First-principles data

GeW$_{2}$O$_{6}$ (P4$_{2}$/mnm, #136); DFT (r2SCAN); enthalpy of formation: -1.97 eV per atom
NaCaPr$_{6}$Ni$_{16}$In$_{16}$ (C2/m, #12); DFT (PBEsol); enthalpy of formation: -0.31 eV per atom
hexagonal zirconium(II) oxide; DFT (r2SCAN); enthalpy of formation: -2.92 eV per atom
LiTa$_{6}$Nb$_{12}$C$_{15}$S$_{6}$ (P31m, #157); DFT (r2SCAN); enthalpy of formation: -0.82 eV per atom